According to HSE06, a lead atom occupying an aluminum lattice site in AlIn3PAs3 [Pm] (1 out of 4) (remark: doubtful: it includes the strain energy of another functional's geometry) has a substitution energy of 1.88 eV.
According to PBEsol, Ga substituting for Co (next to 4 Co, 6 Fe and 4 Ni) in Fe3Co3Ni [P1] (1 in 12) has a substitution energy of -0.74 eV.
According to LDA, a substitutional copper dopant in rhombohedral Sb [R-3m] (1 out of 32) has a substitution energy of 1.22 eV.
At the r²SCAN level, a lanthanum atom occupying a calcium lattice site in IrMg3Ca2 [P63/mmc] (1 out of 12) shows a substitution energy of -0.19 eV.